Relaxed structures from a DFT study of SiH3CH3 adsorbed on Si-terminated CoSi2(111) precovered with 3.6 CO per nm²

They can include metastable forms and reference structures, such as a clean host or a free molecule. Learned potentials proposed many of the starting structures, and made any amorphous part.

A slab (C5Co36H6O4Si73), relaxed in rev-vdW-DF2 with the first 54 atoms held:
124
Lattice="11.3475 0 0 -5.6737 9.8272 0 0 0 30" pbc="T T F"
Si 0 2.184 6
Si 3.783 2.184 6
Si 7.565 2.184 6
Si -1.891 5.46 6
Si 1.891 5.46 6
Si 5.674 5.46 6
Si -3.782 8.735 6
Si 0 8.735 6
Si 3.783 8.735 6
Co 1.891 1.092 6.772
Co 5.674 1.092 6.772
Co 9.456 1.092 6.772
Co 0 4.368 6.772
Co 3.783 4.368 6.772
Co 7.565 4.368 6.772
Co -1.891 7.643 6.772
Co 1.891 7.643 6.772
Co 5.674 7.643 6.772
Si 0 0 7.544
Si 3.783 0 7.544
Si 7.565 0 7.544
Si -1.891 3.276 7.544
Si 1.891 3.276 7.544
Si 5.674 3.276 7.544
Si -3.783 6.552 7.544
Si 0 6.552 7.544
Si 3.783 6.552 7.544
Si 1.891 1.092 9.088
Si 5.674 1.092 9.088
Si 9.456 1.092 9.088
Si 0 4.368 9.088
Si 3.783 4.368 9.088
Si 7.565 4.368 9.088
Si -1.891 7.643 9.088
Si 1.891 7.643 9.088
Si 5.674 7.643 9.088
Co 0 0 9.861
Co 3.783 0 9.861
Co 7.565 0 9.861
Co -1.891 3.276 9.861
Co 1.891 3.276 9.861
Co 5.674 3.276 9.861
Co -3.783 6.552 9.861
Co 0 6.552 9.861
Co 3.783 6.552 9.861
Si 0 2.184 10.633
Si 3.783 2.184 10.633
Si 7.565 2.184 10.633
Si -1.891 5.46 10.633
Si 1.891 5.46 10.633
Si 5.674 5.46 10.633
Si -3.782 8.735 10.633
Si 0 8.735 10.633
Si 3.783 8.735 10.633
Si -0.007 0.03 12.162
Si 7.569 -0.001 12.167
Si 1.897 3.267 12.161
Si 5.646 3.292 12.177
Si 9.443 3.262 12.177
Si 3.757 6.548 12.167
Si -3.776 6.566 12.177
Si -0.013 6.575 12.167
Si -1.925 9.825 12.162
Co -1.883 5.454 12.948
Co 1.861 5.452 12.945
Co 5.662 5.488 12.948
Co 3.792 8.734 12.944
Co -0.015 8.764 12.945
Co 0.01 2.202 13.001
Co 3.771 2.164 12.998
Co 7.534 2.179 12.95
Co -3.816 8.755 12.998
Si 5.66 1.096 13.723
Si 9.441 1.098 13.692
Si -0.012 4.377 13.72
Si 3.768 4.377 13.69
Si 7.552 4.375 13.686
Si -1.903 7.649 13.69
Si 1.878 7.651 13.673
Si 5.656 7.653 13.723
Si 1.877 1.1 13.753
Si 7.494 2.171 15.232
Si -1.869 5.445 15.23
Si 1.823 5.473 15.217
Si 5.654 5.525 15.229
Si 3.778 8.711 15.216
Si 0.001 8.786 15.218
Si -0.01 2.235 15.284
Si 3.784 2.166 15.283
Si -3.843 8.742 15.281
Co 9.426 1.104 16.004
Co 3.762 4.385 16.001
Co 7.542 4.381 15.998
Co -1.912 7.652 16
Co 1.868 7.656 15.99
Co 1.867 1.106 16.384
Co 5.648 1.107 16.368
Co -0.027 4.38 16.37
Co 5.654 7.657 16.359
Si 11.225 0.058 16.639
Si 9.332 3.238 16.645
Si 1.957 3.355 16.645
Si 5.66 3.401 16.643
Si -3.712 6.502 16.648
Si 3.671 6.519 16.636
Si -1.903 9.728 16.644
Si -0.016 6.668 16.65
Si 1.952 9.783 16.655
C 1.863 1.109 18.132
C 5.644 1.191 18.111
C -0.109 4.375 18.112
C 5.671 7.616 18.103
O 1.86 1.112 19.294
O 5.626 1.242 19.272
O -0.154 4.366 19.274
H 2.687 5.976 19.338
O 5.681 7.602 19.265
H 0.224 7.787 19.481
H 2.285 9.036 19.484
Si 1.508 7.99 20.227
C 2.478 6.389 20.338
H 3.44 6.55 20.845
H 1.911 5.632 20.899
H 1.189 8.515 21.587

A slab (C5Co36H6O4Si73), relaxed in rev-vdW-DF2 with the first 54 atoms held:
124
Lattice="11.3475 0 0 -5.6737 9.8272 0 0 0 30" pbc="T T F"
Si 0 2.184 6
Si 3.783 2.184 6
Si 7.565 2.184 6
Si -1.891 5.46 6
Si 1.891 5.46 6
Si 5.674 5.46 6
Si -3.782 8.735 6
Si 0 8.735 6
Si 3.783 8.735 6
Co 1.891 1.092 6.772
Co 5.674 1.092 6.772
Co 9.456 1.092 6.772
Co 0 4.368 6.772
Co 3.783 4.368 6.772
Co 7.565 4.368 6.772
Co -1.891 7.643 6.772
Co 1.891 7.643 6.772
Co 5.674 7.643 6.772
Si 0 0 7.544
Si 3.783 0 7.544
Si 7.565 0 7.544
Si -1.891 3.276 7.544
Si 1.891 3.276 7.544
Si 5.674 3.276 7.544
Si -3.783 6.552 7.544
Si 0 6.552 7.544
Si 3.783 6.552 7.544
Si 1.891 1.092 9.088
Si 5.674 1.092 9.088
Si 9.456 1.092 9.088
Si 0 4.368 9.088
Si 3.783 4.368 9.088
Si 7.565 4.368 9.088
Si -1.891 7.643 9.088
Si 1.891 7.643 9.088
Si 5.674 7.643 9.088
Co 0 0 9.861
Co 3.783 0 9.861
Co 7.565 0 9.861
Co -1.891 3.276 9.861
Co 1.891 3.276 9.861
Co 5.674 3.276 9.861
Co -3.783 6.552 9.861
Co 0 6.552 9.861
Co 3.783 6.552 9.861
Si 0 2.184 10.633
Si 3.783 2.184 10.633
Si 7.565 2.184 10.633
Si -1.891 5.46 10.633
Si 1.891 5.46 10.633
Si 5.674 5.46 10.633
Si -3.782 8.735 10.633
Si 0 8.735 10.633
Si 3.783 8.735 10.633
Si 3.769 0.023 12.161
Si 7.537 0.016 12.182
Si -1.889 3.297 12.178
Si 1.877 3.282 12.15
Si 5.649 3.275 12.161
Si -0.017 6.539 12.178
Si 3.787 6.549 12.168
Si 7.538 6.567 12.173
Si -5.669 9.825 12.167
Co 0.009 2.181 12.948
Co 7.553 2.216 12.949
Co 1.897 5.452 12.947
Co -0.036 8.731 12.947
Co 3.774 8.742 12.909
Co 3.748 2.204 12.994
Co 5.662 5.443 12.998
Co -1.925 5.479 13.001
Co -3.774 8.753 12.999
Si 1.875 1.103 13.725
Si 5.66 1.1 13.684
Si 9.445 1.1 13.676
Si -0.009 4.372 13.694
Si 3.765 4.376 13.724
Si 7.548 4.375 13.748
Si -1.907 7.655 13.748
Si 1.878 7.65 13.668
Si 5.656 7.653 13.694
Si 0.002 2.153 15.222
Si 7.571 2.206 15.23
Si 1.917 5.473 15.221
Si -0.021 8.721 15.229
Si 3.738 8.761 15.17
Si 3.714 2.222 15.268
Si 5.616 5.444 15.281
Si -1.925 5.479 15.293
Si -3.798 8.791 15.283
Co 5.651 1.106 15.991
Co 9.436 1.108 16.002
Co -0.02 4.38 16.005
Co 1.865 7.655 15.986
Co 5.646 7.658 16.007
Co 1.872 1.102 16.378
Co 3.763 4.381 16.381
Co 7.542 4.384 16.365
Co -1.917 7.653 16.373
Si 7.556 0.004 16.628
Si 3.858 0.059 16.638
Si 5.659 3.182 16.63
Si 7.45 6.616 16.622
Si -1.819 3.228 16.654
Si 1.776 3.342 16.655
Si 0.08 6.515 16.652
Si 3.745 6.688 16.672
Si 5.539 9.787 16.675
C 1.852 1.054 18.122
C 3.802 4.383 18.126
C 7.587 4.378 18.111
C -1.919 7.596 18.118
O 1.852 1.028 19.285
O 3.83 4.365 19.288
O 7.604 4.379 19.273
O -1.935 7.562 19.28
H 0.826 9.294 19.301
H 1.11 6.259 19.514
H 3.246 7.378 19.522
Si 1.939 7.268 20.249
C 1.071 8.93 20.311
H 1.708 9.685 20.797
H 0.131 8.857 20.877
H 2.204 6.756 21.625

A slab (C5Co36H6O4Si73), relaxed in rev-vdW-DF2 with the first 54 atoms held:
124
Lattice="11.3475 0 0 -5.6737 9.8272 0 0 0 30" pbc="T T F"
Si 0 2.184 6
Si 3.783 2.184 6
Si 7.565 2.184 6
Si -1.891 5.46 6
Si 1.891 5.46 6
Si 5.674 5.46 6
Si -3.782 8.735 6
Si 0 8.735 6
Si 3.783 8.735 6
Co 1.891 1.092 6.772
Co 5.674 1.092 6.772
Co 9.456 1.092 6.772
Co 0 4.368 6.772
Co 3.783 4.368 6.772
Co 7.565 4.368 6.772
Co -1.891 7.643 6.772
Co 1.891 7.643 6.772
Co 5.674 7.643 6.772
Si 0 0 7.544
Si 3.783 0 7.544
Si 7.565 0 7.544
Si -1.891 3.276 7.544
Si 1.891 3.276 7.544
Si 5.674 3.276 7.544
Si -3.783 6.552 7.544
Si 0 6.552 7.544
Si 3.783 6.552 7.544
Si 1.891 1.092 9.088
Si 5.674 1.092 9.088
Si 9.456 1.092 9.088
Si 0 4.368 9.088
Si 3.783 4.368 9.088
Si 7.565 4.368 9.088
Si -1.891 7.643 9.088
Si 1.891 7.643 9.088
Si 5.674 7.643 9.088
Co 0 0 9.861
Co 3.783 0 9.861
Co 7.565 0 9.861
Co -1.891 3.276 9.861
Co 1.891 3.276 9.861
Co 5.674 3.276 9.861
Co -3.783 6.552 9.861
Co 0 6.552 9.861
Co 3.783 6.552 9.861
Si 0 2.184 10.633
Si 3.783 2.184 10.633
Si 7.565 2.184 10.633
Si -1.891 5.46 10.633
Si 1.891 5.46 10.633
Si 5.674 5.46 10.633
Si -3.782 8.735 10.633
Si 0 8.735 10.633
Si 3.783 8.735 10.633
Si -0.008 0.029 12.162
Si 1.896 3.269 12.162
Si 5.646 3.291 12.178
Si 9.443 3.264 12.177
Si 3.756 6.548 12.167
Si -3.774 6.566 12.176
Si -0.013 6.577 12.166
Si -1.924 9.824 12.162
Si 1.895 9.825 12.166
Co 7.534 2.179 12.949
Co -1.881 5.455 12.95
Co 1.86 5.455 12.946
Co 5.664 5.488 12.946
Co 3.791 8.732 12.945
Co -0.014 8.764 12.948
Co 0.009 2.202 12.999
Co 3.769 2.163 12.996
Co -3.815 8.754 12.997
Si 5.66 1.097 13.723
Si 9.441 1.098 13.689
Si -0.011 4.377 13.721
Si 3.768 4.378 13.684
Si 7.553 4.375 13.685
Si -1.902 7.649 13.693
Si 1.876 7.651 13.681
Si 5.656 7.652 13.721
Si 1.876 1.099 13.752
Si 7.495 2.172 15.23
Si -1.865 5.445 15.233
Si 1.821 5.474 15.221
Si 5.655 5.525 15.227
Si 3.774 8.708 15.215
Si 0.002 8.787 15.221
Si -0.01 2.236 15.282
Si 3.781 2.166 15.282
Si -3.84 8.739 15.277
Co 9.424 1.105 16
Co 3.761 4.386 15.988
Co 7.543 4.381 15.996
Co -1.911 7.653 16.006
Co 1.867 7.658 16.007
Co 1.862 1.102 16.38
Co 5.646 1.114 16.366
Co -0.023 4.376 16.372
Co 5.656 7.656 16.356
Si 11.219 0.055 16.624
Si 9.333 3.24 16.645
Si 5.658 3.405 16.639
Si -3.712 6.5 16.648
Si 3.675 6.517 16.638
Si -1.903 9.735 16.642
Si 1.964 3.349 16.651
Si -0.018 6.664 16.657
Si 1.951 9.787 16.655
C 1.8 1.015 18.125
C 5.68 1.164 18.11
C -0.08 4.37 18.115
C 5.698 7.638 18.1
O 1.751 0.943 19.284
O 5.693 1.188 19.272
O -0.107 4.361 19.277
O 5.726 7.647 19.262
H 2.649 6.238 19.376
H 5.23 4.527 19.476
H 3.205 3.238 19.624
Si 3.984 4.327 20.286
C 2.963 5.899 20.376
H 3.534 6.712 20.845
H 2.052 5.726 20.968
H 4.378 3.872 21.651

A slab (C5Co36H6O4Si73), relaxed in rev-vdW-DF2 with the first 54 atoms held:
124
Lattice="11.3475 0 0 -5.6737 9.8272 0 0 0 30" pbc="T T F"
Si 0 2.184 6
Si 3.783 2.184 6
Si 7.565 2.184 6
Si -1.891 5.46 6
Si 1.891 5.46 6
Si 5.674 5.46 6
Si -3.782 8.735 6
Si 0 8.735 6
Si 3.783 8.735 6
Co 1.891 1.092 6.772
Co 5.674 1.092 6.772
Co 9.456 1.092 6.772
Co 0 4.368 6.772
Co 3.783 4.368 6.772
Co 7.565 4.368 6.772
Co -1.891 7.643 6.772
Co 1.891 7.643 6.772
Co 5.674 7.643 6.772
Si 0 0 7.544
Si 3.783 0 7.544
Si 7.565 0 7.544
Si -1.891 3.276 7.544
Si 1.891 3.276 7.544
Si 5.674 3.276 7.544
Si -3.783 6.552 7.544
Si 0 6.552 7.544
Si 3.783 6.552 7.544
Si 1.891 1.092 9.088
Si 5.674 1.092 9.088
Si 9.456 1.092 9.088
Si 0 4.368 9.088
Si 3.783 4.368 9.088
Si 7.565 4.368 9.088
Si -1.891 7.643 9.088
Si 1.891 7.643 9.088
Si 5.674 7.643 9.088
Co 0 0 9.861
Co 3.783 0 9.861
Co 7.565 0 9.861
Co -1.891 3.276 9.861
Co 1.891 3.276 9.861
Co 5.674 3.276 9.861
Co -3.783 6.552 9.861
Co 0 6.552 9.861
Co 3.783 6.552 9.861
Si 0 2.184 10.633
Si 3.783 2.184 10.633
Si 7.565 2.184 10.633
Si -1.891 5.46 10.633
Si 1.891 5.46 10.633
Si 5.674 5.46 10.633
Si -3.782 8.735 10.633
Si 0 8.735 10.633
Si 3.783 8.735 10.633
Si 3.77 0.009 12.15
Si 7.539 0.02 12.178
Si -1.889 3.29 12.172
Si 1.863 3.27 12.167
Si 5.667 3.263 12.178
Si -0.028 6.548 12.167
Si -3.795 6.573 12.161
Si 3.788 6.566 12.183
Si -5.673 9.826 12.161
Co 1.878 5.462 12.906
Co -0.033 8.734 12.947
Co 3.772 8.765 12.949
Co -0.011 2.165 12.996
Co 3.752 2.178 12.95
Co 7.576 2.203 13.002
Co -1.924 5.478 12.997
Co 5.685 5.454 12.95
Co -3.773 8.753 12.993
Si 1.881 1.098 13.723
Si 5.657 1.099 13.698
Si 9.445 1.098 13.746
Si -0.011 4.375 13.689
Si 3.769 4.375 13.677
Si 7.551 4.377 13.749
Si 5.66 7.649 13.685
Si -1.905 7.654 13.723
Si 1.876 7.65 13.67
Si 3.708 2.197 15.224
Si 5.646 5.442 15.231
Si 1.889 5.484 15.168
Si -0.052 8.705 15.22
Si 3.731 8.756 15.229
Si 0.008 2.168 15.279
Si 7.552 2.202 15.294
Si -1.924 5.513 15.279
Si -3.762 8.773 15.268
Co 5.644 1.103 16.01
Co -0.022 4.382 15.999
Co 3.759 4.381 16.003
Co 1.863 7.657 15.99
Co 5.647 7.654 15.992
Co 1.859 1.104 16.377
Co 9.429 1.106 16.367
Co 7.541 4.376 16.367
Co -1.921 7.652 16.378
Si -1.822 3.34 16.628
Si 3.745 6.56 16.64
Si 7.443 6.609 16.634
Si 5.64 9.731 16.634
Si 1.773 9.775 16.643
Si 3.846 0.064 16.657
Si 5.546 3.237 16.657
Si 1.876 3.413 16.672
Si 0.087 6.51 16.665
C 9.376 1.095 18.113
C 1.827 1.154 18.121
C 7.513 4.339 18.114
C -1.894 7.589 18.121
O 9.352 1.092 19.275
O 1.804 1.172 19.283
O 7.505 4.32 19.276
H 1.553 5.624 19.341
H 3.64 6.83 19.314
O -1.89 7.553 19.284
H 1.191 8.672 19.439
Si 2.388 6.597 20.114
C 1.476 8.21 20.397
H 2.104 8.925 20.947
H 0.556 8.039 20.974
H 2.785 5.965 21.407
